DFT results

| formula | system | method | result |
|---|---|---|---|
| 4H-SiC | pair made of substitutional Mg on the Si site and substitutional P on the C site, 4H, charge +2, S = 3/2, quasi-cubic C and Si sites, approx. C_3v symmetry | DD-PBE0 on HSE06 geometries | integrated spin density summed over all C sites 2.45 electrons; integrated spin density summed over all Mg sites 0.14 electrons; integrated spin density summed over all P sites 0.22 electrons; integrated spin density summed over all Si sites 0.19 electrons |
| diamond (C) | Si–vacancy pair, q = 0, S = 1, approximate D<sub>3d</sub> symmetry | r²SCAN on HSE06 geometries | integrated spin density summed over all C sites 1.98 electrons; integrated spin density summed over all Si sites 0.02 electrons |